Calculated properties

Q: What does r2SCAN give for GaSi3 (P-3m1)?
A: The density is 3.11 g/cc, the formation energy with respect to competing phases is 142 meV/atom, the cohesion energy is 4.07 eV per atom and the D(E_F) is 0.15 per eV per atom.

Q: What does the learned potential PET-MAD, at its own relaxed structure and not DFT's give for MoHf2 (Cmcm)?
A: The volume V after geometry optimisation with a machine-learned force field is 19.69 Å³/atom, the MLFF-predicted E_form after MLFF relaxation is -0.065 eV per atom and the ΔE_MLIP vs. competing phases (all phases MLIP-relaxed) is 17 meV/atom.